- PdPt2Pb2 in No. 166: LDA (remark: doubtful: it includes the strain energy of another functional's geometry) enthalpy of formation -0.1 eV per atom
- Y2Ni4SnSi3 in Amm2: PET-OMat-S (machine-learned potential) (remark: without LO-TO splitting) maximum zone-center phonon frequency (no LO-TO splitting) 412 cm⁻¹